NdMnB4 (space group Pbam) by r2SCAN meta-GGA (remark: 4f moments left out) => net magnetic moment μ 0.0 μB per atom